Simulation summary

formula & symmetry & case & functional & remark & result \\
\hline
hydroxylated monoclinic HfO2(001), with 7.6 bridging OH per nm² & - & reaction O-H* + AlEt3 → O-AlEt2* + C2H6 (first ligand exchange), 1.06 nm² cell & r2SCAN+rVV10 & charges from the smooth valence density & atoms-in-molecules (Bader) charge on the reacting hydrogen in the activated complex 0.43 e; atoms-in-molecules (Bader) charge on the reacting aluminum in the activated complex 2.33 e; atoms-in-molecules (Bader) charge on the reacting carbon in the activated complex -0.50 e \\
lone cobalt adatom on a pseudomorphic Pd monolayer film on Cu(100) & - & - & transition-state theory on RPBE & not checked against measurements; the adatom is partly embedded, or the surface buckles under it; probably depends on the cell's size; the added element's arrangement is assumed; the prefactor is assumed, and may be tenfold off & rate constant k_ex(25 °C) per path for exchange with a surface atom 0.19 s⁻¹; rate constant k_ex(100 °C) per path for exchange with a surface atom 130 s⁻¹; rate constant k_ex(250 °C) per path for exchange with a surface atom 220000 s⁻¹; rate constant k_ex(400 °C) per path for exchange with a surface atom 1.5e+07 s⁻¹ \\
SiCl3OC(CH3)(CHC(CH3)(O)) adsorbed on Ni/Si-terminated NiSi(010) (axes b < a < c) & - & - & rev-vdW-DF2 & a lower, chelated state may have been missed & max. Si-Cl bond length (adsorbate) 2.04 angstrom \\
reaction MoCp2Cl2* + Al(CH3)3* → MoCp2Cl* + Al(CH3)3Cl* on Mo(110) & - & - & harmonic transition-state theory on rev-vdW-DF2 & this method missed its lab check on barriers; the barrier may be far too high, as the path may not begin at the reactant's lowest pose; only an estimate, as no saddle converged & log10 k_fwd (s⁻¹ per site, unit coverages) at 200 °C 8.0; log10 k_fwd (s⁻¹ per site, unit coverages) at 300 °C 8.9; log10 k_fwd (s⁻¹ per site, unit coverages) at 400 °C 9.6 \\
Nb-doped 2H-MoTe2 (P63/mmc) with 2% of Mo sites substituted (2.6×10²⁰ cm⁻³) & - & non-SOC calculation, bulk layered phase, ordered array of charge-neutral dopants, undoped lattice constants from r2SCAN+rVV10 & LAK on r2SCAN+rVV10 geometries & not checked against measurements & energy of the VBM above the Fermi level for the undoped host at the same hole concentration, assuming rigid bands 0.081 eV; Fermi-level density of states N(E_F) for the same number of holes in rigid host bands 5.9e+21 per eV per cm³ \\
O-adsorbed Au(111) (θ = 3.4 O/nm², initially adsorbate-free surface) & - & lateral cell area of 0.87 nm² & r2SCAN+rVV10 & a rebuilt layer, which a real surface needn't reach & N_broken (back bonds, per cell) 6 \\
reaction Al(Me-amd)(CH3)* → Al(CH3)* + Me-amd* on Al/Cu-terminated θ-CuAl2(101) & - & Me-amd: N,N'-dimethylacetamidinate & rev-vdW-DF2 & this method puts whole depositions too far uphill & energy change of the surface reaction, each species adsorbed on its own 0.28 eV \\
H on hfac-precovered Rh(111) (1.3 hfac nm⁻²) & - & 1.57 nm² cell, hfac: hexafluoroacetylacetonate & rev-vdW-DF2 & - & minimum bond length from adsorbed-species hydrogen to surface rhodium 1.85 angstrom \\
beta-gallium(III) oxide & - & Fe at the Ga position paired with Mg at the Ga position (Fe_Ga–Mg_Ga), charge 0, spin 2, on the Ga site with 6 O at a mean 2.00 Å and the Ga site with 6 O at a mean 2.00 Å, about C1 symmetry, nucleus: Ga with 4 O at 1.82 to 1.88 Å, 3.33 Å from the atom with the most spin & DD-PBE0 on HSE06 geometries & - & nuclear quadrupole coupling constant (NQCC) of gallium-69 18.5 MHz; Voronoi spin population of the atom 0.006 electrons \\
amorphous InGaZnO_x (In/Ga/Zn molar ratio 5/1/6) & - & O atom (bonded to 2 In and 1 Ga; to 2 In and 2 Ga without the defect; 3.04 Å from the defect) at interstitial H (charge +1; as a hydroxyl; nearest metals In at 2.6 Å, In at 2.7 Å, In at 2.7 Å, Zn at 2.9 Å and Ga at 2.9 Å) & HSE06 on r2SCAN geometries & such values missed their lab check; a learned potential made the glass; includes a lasting rearrangement of the glass & ¹⁷O quadrupole coupling constant (C_Q) 3.86 MHz \\
amorphous GaZnO_x (Ga/Zn = 1/5) & - & Zn atom (bonded to 5 O; 3.41 Å from the defect) at an O vacancy holding two H (charge +2; as one H on metal and a hydroxyl; the missing O was bonded to 1 Ga and 3 Zn; nearest metals Ga at 1.7 Å, Zn at 2.1 Å, Zn at 2.1 Å, Zn at 2.3 Å and Zn at 3.4 Å) & HSE06 on r2SCAN geometries & such values missed their lab check; a learned potential made the glass & ⁶⁷Zn quadrupole coupling C_Q (eQV_zz/h) -12.3 MHz \\
TiN(111)–orthorhombic Hf0.5Zr0.5O2–TiN(111) sandwich structure with its oxygen content raised by 5.6 atoms/nm² & - & O atom (bonded to 2 Ti at 2.02 Å and 2 Zr at 2.08 to 2.80 Å; 2.3 Å from the defect's centre; 1.4 Å outside the electrode's outer plane that the polarization points away from) at interstitial F (2.1 Å into the orthorhombic Hf0.5Zr0.5O2 from the electrode's outer plane that the polarization points away from) in a stack & LAK ΔSCF on r2SCAN geometries & atoms' shifts narrowly missed their lab check; one small model of the interface; the oxide has a head-to-head domain wall; the shift's zero is unsure by a few tenths of an eV & O 1s CLS referenced to the mean line 3 to 5.5 Å from the electrode in the orthorhombic Hf0.5Zr0.5O2 without the defect -1.36 eV \\
α-cristobalite SiO2(101) surface with 4.9 single silanol groups/nm² & - & reaction Ge-O-H* + ZnEt2 → Ge-O-ZnEt* + C2H6 (next cycle's ligand exchange; following O-H* + GeCl4 → O-GeCl3* + HCl and then O-GeCl3* + H2O → O-GeCl2(OH)* + HCl and then O-GeCl2(OH)* + H2O → O-GeCl(OH)2* + HCl and then O-GeCl(OH)2* + H2O → O-Ge(OH)3* + HCl; the grafted Ge is bonded to one O of the surface), periodic cell with a 1.63 nm² cross section & transition-state theory on HSE06-D3(BJ)//r2SCAN+rVV10 with a CCSD(T) cluster correction & r2SCAN+rVV10 missed its lab check on barriers & log10 of the gas-surface reaction rate per available site (s⁻¹) at a reactant partial pressure of 1 Torr and 100 °C 0.7; log10 of the gas-surface reaction rate per available site (s⁻¹) at a reactant partial pressure of 1 Torr and 200 °C 0.6; log10 of the gas-surface reaction rate per available site (s⁻¹) at a reactant partial pressure of 1 Torr and 300 °C 0.7; log10 of the gas-surface reaction rate per available site (s⁻¹) at a reactant partial pressure of 1 Torr and 400 °C 0.7; common logarithm of the rate coefficient in s⁻¹ for reaction from the adsorbed state at T = 100 °C 2.9; common logarithm of the rate coefficient in s⁻¹ for reaction from the adsorbed state at T = 200 °C 5.0 \\
ferroelectric lithium tantalate & No. 161 & Pb at the Ta position (Pb_Ta) & HSE06 & a further charge may be stable; not checked against measurements & highest stable charge state 3 e; lower limit of the stable charge states -3 e \\
amorphous InZnO_x (In/Zn = 5/1) & - & In atom (bonded to 6 O at 2.10 to 2.44 Å), sample 7, generated by quenching, no defect introduced & r2SCAN & such values missed their lab check, which had only other elements; a learned potential made the glass & nuclear quadrupole interaction constant C_Q(¹¹⁵In) -235 MHz; electric-field-gradient (EFG) asymmetry η 0.86 \\
InAs(110) clean surface & - & reaction SbH3(g) → SbH2* + H* (dissociative adsorption; SbH2 goes to the In atom and H to the As atom) at two bonded surface atoms (bare In and bare As), 1.57 nm² slab cell & transition-state theory on ωB97M-V//r2SCAN+rVV10 & r2SCAN+rVV10 missed its lab check on barriers & log10 of the rate in s⁻¹ per unoccupied site for gas-phase reactant at 1 Torr crossing the barrier at 400 °C -2.8; log10 of the rate in s⁻¹ per unoccupied site for gas-phase reactant at 1 Torr crossing the barrier at 550 °C -1.8; log10 of the rate in s⁻¹ per unoccupied site for gas-phase reactant at 1 Torr crossing the barrier at 700 °C -1.0; log10 of the rate coefficient in s⁻¹ for crossing the barrier out of the adsorbed state at 400 °C 3.0; log10 of the rate coefficient in s⁻¹ for crossing the barrier out of the adsorbed state at 550 °C 4.8; log10 of the rate coefficient in s⁻¹ for crossing the barrier out of the adsorbed state at 700 °C 6.0 \\
MoBr4* + SiH3* -> MoBr3* + SiH3Br* on Si-terminated Mo5Si3 (110) & - & - & harmonic transition-state theory on RPBE//rev-vdW-DF2 & close to its periodic image, so may depend on the cell's size & log10 k_fwd (s⁻¹ per site, unit coverages) at 200 °C -0.7; log10 k_fwd (s⁻¹ per site, unit coverages) at 300 °C 1.6; log10 k_fwd (s⁻¹ per site, unit coverages) at 400 °C 3.3; log10 of the reverse rate constant in s⁻¹ at 300 °C, per site at unit coverages -7.6 \\
gas-phase dissociative ionization e⁻ + YCp2H → YCpH⁺ + Cp + 2 e⁻ & - & - & B2GP-PLYP-D3(BJ)//ωB97X-D3(BJ) & not checked against measurements & thermochemical onset at 0 K 10.18 eV \\
amorphous InGaZnO_x (In/Ga/Zn molar ratio 2/1/2) & - & O atom (bonded to 1 In and 2 Ga; 3.69 Å from the defect) at interstitial H (charge +1; as a hydroxyl; nearest metals In at 2.6 Å, In at 2.7 Å, Ga at 2.7 Å, In at 2.8 Å and In at 3.0 Å) & r2SCAN & such values missed their lab check; a learned potential made the glass & ¹⁷O quadrupole coupling constant (C_Q) 5.34 MHz; electric-field-gradient (EFG) asymmetry η 0.60 \\
bare rutile SnO2(110) & - & ordered monolayer of the thiol C6H6S (R-SH → RS* + H*, R = phenyl, H* on a surface anion), 2.33 molecules per nm², 1 per cell & optB88-vdW on rev-vdW-DF2 geometries & not checked against measurements; sensitive to the slab's thickness & energy change per molecule on reaction of the gas with the uncoated surface (negative if energy is released) -2.47 eV \\
gas-phase ion-pair formation e⁻ + SiCl3(iPr-amd) → SiCl3⁻ + iPr-amd⁺ (rearranged) + e⁻ & - & iPr-amd: N,N'-diisopropylacetamidinato & ωB97M-V//ωB97X-D3(BJ) & not checked against measurements & thermochemical onset at 0 K 6.85 eV \\
amorphous InGaZnO_x (In/Ga/Zn molar ratio 2/3/1) & - & O atom (bonded to 2 Ga and 1 Zn at 1.80 to 1.93 Å), sample 5, generated by quenching, no defect introduced & HSE06 on r2SCAN geometries & such values missed their lab check; a learned potential made the glass & ¹⁷O quadrupole coupling constant (C_Q) 5.43 MHz \\
beta-silicon nitride & - & Ir at the Si position (Ir_Si), charge -1, spin 1, about Cs symmetry, nucleus: N with 2 Si at 1.66 to 1.67 Å and 1 Ir at 1.94 Å, 1.94 Å from the atom with the most spin & HSE06 & the ground state is unsure & isotropic part of the nitrogen-14 hyperfine tensor 8.17 MHz; ¹⁴N dipolar HFCC A_dip (A∥ = A_iso + 2A_dip) -2.54 MHz; quadrupolar coupling constant C_Q for nitrogen-14 -1.57 MHz; EFG asymmetry (V_xx − V_yy)/V_zz 0.78; Voronoi spin population of the atom 0.211 electrons; l = 0 projected spin population in the atom's PAW sphere 0.007 electrons \\
amorphous In-Ga-Zn oxide (In:Ga:Zn = 5:1:3) & - & O atom (neighbours In at 2.07 Å (which has 5 O), In at 2.18 Å (6 O), In at 2.23 Å (5 O), In at 2.47 Å (6 O)), defect-free, quenched sample 6, 1 eV broadening, energy scale calibrated to ZnO's measured peak & r2SCAN with half a core hole & such values missed their lab check; a learned potential made the glass & O K-edge absorption onset at a cross section of 0.25 Mb 530.84 eV; O K-edge absorption centroid position in the 528–548 eV window 538.25 eV; O K-edge XANES peak energy (peak 1 of 5) 532.6 eV; O K-edge absorption peak energy (2nd of 5 peaks) 536.4 eV; O K-edge absorption peak energy (3rd of 5 peaks) 539.5 eV; O K-edge XANES peak energy (peak 4 of 5) 543.5 eV \\